* amorphous In-Ga-Zn oxide (In:Ga:Zn = 1:4:1), O atom (neighbours Zn at 1.97 Å (which has 4 O), Zn at 2.00 Å (5 O), Ga at 2.03 Å (5 O), In at 2.35 Å (4 O); 3.25 Å from the defect) at an O vacancy holding one H (charge 0; as H on metal; the missing O was bonded to 1 In, 1 Ga and 1 Zn; nearest metals Ga at 1.7 Å, In at 1.8 Å, Zn at 2.1 Å, Ga at 3.5 Å and Zn at 3.6 Å): HSE06 on r2SCAN geometries (remark: a learned potential made the glass; it may ionize in a larger cell; this form is never the stable one in HSE06) integrated s spin density within the atom's PAW sphere 0.008 electrons, p-electron spin moment of the atom within its PAW sphere 0.048 electrons